compound & symmetry & system & theory & result \\
\hline
bare α-Al2O3(0001) & - & surface Al atom (bonded to 3 O, and to C of the adsorbate; 0.3 Å above the adsorbate-free surface's top heavy atom) beside intact adsorbed Pt(MeCp)Me3, coverage 0.73 per nm² & r²SCAN on r²SCAN+rVV10 geometries & ground-state partial charge on Al from Bader analysis 2.45 e; final-state Bader charge of Al, including the core-hole charge 2.81 e \\
2H-AlN & - & As_Al defect, charge +2, atom: Al with 4 N at 1.86 to 1.97 Å, 3.2 Å from the defect & r2SCAN & ground-state q_Bader(Al) 2.40 e; Bader charge difference Δq of Al (defective minus pristine crystal) 0.00 e \\
RuAl & Pm-3m & - & r2SCAN & Bader charge of Al (on the site beside 8 Ru and 6 Al) 2.05 e; Bader charge of Ru (on the site beside 8 Al and 6 Ru) -2.05 e \\